DFT results

At the LDA on r2SCAN+rVV10 geometries level, a short-circuited metal-insulator-metal stack (metal: Al(111), insulator: wurtzite Al0.67Sc0.33N(0001)) (8 cation planes thick, ordered alloy with zigzag chains of the rarer cation, fcc Al strained to fit the film, abrupt single-domain model, with 2/3 N added for each outermost cation at its top interface, at the top electrode) (remark: the same calculation in r2SCAN+rVV10 missed its lab check; an electrode reconstructed; includes any change in the interface's bonding) shows a switching-induced shift of the electron injection barrier (P away from minus toward the electrode) of -0.01 eV. At the r2SCAN+rVV10 level, a ferroelectric o-phase (Pca21) Hf0.5Zr0.5O2 (001) layer between two grounded W (110) contacts (8 cation planes thick, ordered alloy, bcc W strained to fit the film, abrupt single-domain model, polarization counted from cubic fluorite, with Ti in place of all the outermost cations at its top interface, at the bottom electrode) (remark: this method missed its lab check; includes any change in the interface's bonding) shows a switching-induced shift of the electron injection barrier (P away from minus toward the electrode) of -0.29 eV, an electron barrier for polarization away from the electrode minus that for polarization toward it, with the difference scaled to a thick film of -0.27 eV and an effective electrode screening length (λ_eff) of -0.022 Å.